Computed values

Ni segregated at the Σ9 (221)[1-10] symmetric tilt grain boundary in fcc Rh, one solute atom per 0.87 nm²; r²SCAN (remark: this method missed its lab check); segregation energy from a substitutional site in bulk Rh (negative if bound) (most stable site): -0.10 eV